AlBN2 in P3m1, neutral N vacancy (next to 1 B), 36-atom host supercell by PBEsol+D3(BJ) → total spin magnetic moment of the cell 1 μ_B, maximum local spin moment 0.104 μ_B
SbSe in C2/m, sheet, thickness 1 layer by r2SCAN+D3(BJ) (remark: doubtful) → workfunction 4.7 eV
Cu3AgCd2I8 in C2 by GFN1-xTB (tight binding) → cell volume per atom 34 Å^3/atom
HfSn2S3Se3, Pb-for-Sn substitution (next to 4 S and 2 Se) in a sheet, 25% Pb doping by GGA-PBEsol → workfunction 6.0 eV
Tl2PdCl3Br in Amm2, Te-for-Br substitution, 1-in-4 replacement by r2SCANh → calculated largest gap near EF 0.841 eV, calculated E_LUMO − E_HOMO 0.841 eV, total spin magnetic moment of the cell 1 μ_B, maximum local spin moment 0.390 μ_B
Mg4Pt2PdAg in R-3m by HSE → calculated band gap 0.0 eV
MnRhNiGa in F-43m, neutral Rh vacancy, supercell size: 32 atoms, reference: pure elements by SevenNet-0 (machine-learned potential) → formation energy 1.2 eV
(11-20)-oriented ZrNb3C3 surface in R3m, film thickness 7.9 Å by rMS-RPBEl → DOS within ~0.2 eV of EF 0.666 states/eV per atom
(010)-oriented In2MnZr2S6 surface in C2/m, film thickness 10.9 Å by GGA-PBEsol (remark: not the ground state) → calculated band gap 0.3 eV
ordered Hf0.8Zr0.2S0.2Te1.8 in Cm, sheet, thickness 1 layer by vdW-DF3-opt2 → workfunction 5.0 eV
Cd3Mg2ZnSe5Te in Cm by HSE → formation enthalpy -0.9 eV per atom
tr6-CaSi2, Sr-for-Ca substitution, 1-in-8 replacement by r²SCAN → length of lattice vector a 3.880 Å, lattice constant c 30.59 Å, average distance from the impurity site to the 7 nearest atoms 3.135 Å, volume change per atom 1.371 %
(110)-oriented HfRhCoGa surface in F-43m, film thickness 8.6 Å by GGA-PBEsol → γ_surf 1.9 J/m2
ordered In0.6Al0.4N in Imm2, neutral Al vacancy, 30-atom host supercell by r²SCAN → total spin magnetic moment of the cell 3 μ_B, maximum local spin moment 0.686 μ_B
Rh2CoRu5Ni4 in Cm by r²SCAN → average distance from Co to its 12 nearest neighbors 2.579 Å, average distance from Ru to its 12 nearest neighbors 2.613 Å
Mn3Ga4 in R-3m by PET-OMat-S (machine-learned potential) (remark: without LO-TO splitting) → maximum zone-center phonon frequency (no LO-TO splitting) 244 1/cm
AgAl in P3m1, Au substituting for Ag (site 3 of 3), 8.33% Au by HSE → DOS within ~0.4 eV of EF 0.241 states/eV per atom
Mn3Ir3Co3Pb2Si in Imm2 by HSE12s → DOS within ~0.4 eV of EF 0.351 states/eV per atom, spin polarization around the Fermi energy -5.19 %, maximum local spin moment 4.342 μ_B, MnIrCoPb–MnIrCoSi mixing energy (F-43m endmembers as reference) 8.621 meV per atom
Ta5Ni4P4 in P-1, Co substituting for Ni, 1 in 8 by r²SCAN → length of lattice vector a 3.500 Å, lattice parameter b 7.197 Å, lattice constant c 7.218 Å, average distance from the impurity site to the 3 nearest atoms 2.178 Å, volume change per atom -0.111 %
NiAs-type NbS, Cl-for-S substitution, 1-in-18 replacement by r2SCAN+SOC → DOS within ~0.4 eV of EF 0.614 states/eV per atom
PdPb2 in I4/mcm by MACE-MPA-0 (machine-learned potential) → bulk modulus B 61 GPa
CrMn2Co in P4/mmm, (110) surface, 4.0 Å film by r²SCAN (remark: doubtful: it includes the strain energy of another functional's geometry) → γ_surf 2.4 J/m2
Fe6BGe2 in P-62m by LDA → total magnetic moment per atom 1.4 μB per atom
BeSe in P-3m1 by r2SCAN+D3(BJ) → directionally averaged hole effective mass (harmonic mean) 0.488 mₑ, Hill-averaged shear modulus GH 21.81 GPa, Hill Young's modulus EH 54.78 GPa, C11 144.7 GPa, C12 38.20 GPa, C13 4.75 GPa
KInS in Cmcm, (001) surface, 12.0 Å film by PET-OMAD-S (machine-learned potential) → γ_surf 0.2 J/m2
(001)-oriented NiAu2Sn4 surface in C2/m, film thickness 5.8 Å by PET-OMat-S (machine-learned potential) → γ_surf 0.6 J/m2
KYSiS4 in P21, Zr-for-Y substitution, 1-in-4 replacement by LDA → total spin magnetic moment of the cell 0.999 μ_B, maximum local spin moment 0.512 μ_B
NbMo3SSe7 in P3m1 by r2SCAN+rVV10+SOC → DOS within ~0.4 eV of EF 0.207 states/eV per atom
ZnSnSi2O7 in C2/c by sX-LDA → calculated largest gap near EF 4.756 eV, calculated E_LUMO − E_HOMO 4.756 eV
RuIr4Co3 in P4/mmm by GGA-PBEsol → total magnetic moment per atom 0.4 μB per atom
CaPb2Br6, Se-for-Br substitution (next to 3 Pb) in a sheet, 1-in-18 replacement by HSE → length of lattice vector a 4.402 Å, lattice parameter b 22.83 Å, geometric thickness (center to center of the outermost atoms) 3.432 Å, average distance from the impurity site to the 3 nearest atoms 2.932 Å, relative change in area per atom -0.956 %
(001)-oriented Hf2CuSi4 surface in Cmcm, film thickness 7.3 Å by HSE → workfunction 4.3 eV